Computed values

Task: estimate the HSE06 result for cubic LaMn3O4 (Pm-3n, No. 223).
Answer: cell volume per atom 13.3 Å3/atom